MgPbAl<sub>4</sub>O<sub>8</sub> [F-43m] was studied in DFT-PBEsol, where its volume equals 10.7 Å³ per atom.

CsCu<sub>2</sub>Cl<sub>3</sub> [Cmcm] ((001) plane strained biaxially by +3%) was studied in DFT-PBE, where its hole mass (harmonic mean over directions) equals 3.825 m_e.

A sheet of TaNbO<sub>2</sub>Se<sub>2</sub> was studied in DFT-PBEsol, where its work function equals 5.93 eV.

Within DFT-PBE, TaNb5N6 [Pmm2] (-1% uniaxial strain along [100]) is found to have a longest distance from Ta to its first shell of neighbours of 2.226 Å and a mean transverse strain of 0.199 %.

PbSiC<sub>2</sub> [R3m] was studied in DFT (LDA), where its volume equals 13.9 Å³ per atom.

Within DFT-PBEsol, Li<sub>2</sub>TaNbO<sub>6</sub> [Amm2] ((100) plane strained biaxially by -1.5%) is found to have a calculated smallest direct gap of 3.398 eV.

LiCaAgAl [F-43m] was studied in DFT-PBE (remark: without LO-TO splitting), where its top optical phonon equals 306 cm⁻¹.

Within PET-MAD-S 1.6 (machine-learned potential), Nb2WMo [Cmm2] is found to have an energy of formation of -0.03 eV per atom.

Within DFT (r2SCAN), HfMoN<sub>2</sub> [P-6m2] is found to have a density of 9.973 g/cm³, a mean distance to the nearest neighbour of 2.092 Å, a lattice constant a of 3.623 Å, a lattice constant c of 4.430 Å and a mean distance from the Mo site to its 4 nearest neighbours of 2.123 Å.

Ca<sub>3</sub>La<sub>3</sub>CdPb [R-3m] was studied in DFT-PBEsol, where its energy of formation equals -0.22 eV per atom.

Within DFT-PBEsol, MgZnO<sub>2</sub> [C2/m] ((001) plane strained biaxially by -1.5%) is found to have a volume of 9.4 Å³ per atom.

ZrNb<sub>3</sub>Si<sub>4</sub> [Pmm2] was studied in MACE-MPA-0 (machine-learned potential), where its energy of formation equals -0.39 eV per atom.

Within HSE06+SOC, AlAs [F-43m] (using the AlP cell parameters) is found to have a calculated band gap of 1.82 eV. Experimentally, unstrained AlAs (F-43m) has a band gap of 2.16 eV (298 K).

Within DFT-PBEsol, TaNbW<sub>5</sub>Mo [R3m] (remark: doubtful) is found to have a density of states within about 0.2 eV of the Fermi level of 0.381 states/eV per atom.

SiTa [I-4m2] was studied in DFT (LDA), where its density of states within about 0.2 eV of the Fermi level equals 0.508 states/eV per atom.

Within DFT (LDA), Zr<sub>3</sub>TiN<sub>4</sub> [P4/mmm] is found to have a density of states within about 0.2 eV of the Fermi level of 0.380 states/eV per atom.

TaWCN [R3m] was studied in DFT (r2SCAN), where its energy of formation equals -0.41 eV per atom.

Within rVV10, PtOTe [P3m1] is found to have a lowest optical phonon at the zone centre (negative if imaginary) of 95.32 cm⁻¹.

Within DFT (r2SCAN), ErMn2AlAs [I4mm] is found to have a density of states within about 0.2 eV of the Fermi level of 1.373 states/eV per atom, a spin polarisation near the Fermi level of -65.57 % and a largest spin moment on one atom of 2.698 μB.

Within DFT (LDA), LaAg3Si2 [P6/mmm] is found to have a calculated band gap of 0.00 eV.

Bi<sub>4</sub>O<sub>4</sub>SeTe [C2/m] (under uniaxial strain of +3% in the [001] direction, other dimensions fixed) was studied in DFT-PBE, where its mean distance to the nearest neighbour equals 2.569 Å, its shortest distance from O to its first shell of neighbours equals 2.350 Å and its longest distance from O to its first shell of neighbours equals 2.421 Å.

Ga<sub>3</sub>InAs<sub>3</sub>Sb [Cm] was studied in PET-OMat-S+D3(BJ) (machine-learned potential) (remark: without LO-TO splitting), where its top optical phonon equals 255 cm⁻¹.

Within PBE+D3(BJ), 3R-InSe is found to have a volume of 29.3 Å³ per atom.

Within DFT-PBEsol, TaRuRhCo [Pmmm] (uniaxially strained by -1.5% along [010]) is found to have a lowest optical phonon at the zone centre (negative if imaginary) of 140.4 cm⁻¹.